- LaCN2Cl in P2_1/m, no. 11, interstitial La (La(i)), atomic chemical potentials pinned by the products of host decomposition: r2SCAN with HSE06 band edges energy of defect formation with the Fermi level at the gap centre 4.20 eV
- Cd3HgTe4 in P-43m, no. 215, substitutional Li impurity at the Hg site (Li(Hg)), in the growth environment that most promotes this defect: r2SCAN+rVV10 with HSE06 band edges energy of defect formation with the Fermi level at the gap centre 0.28 eV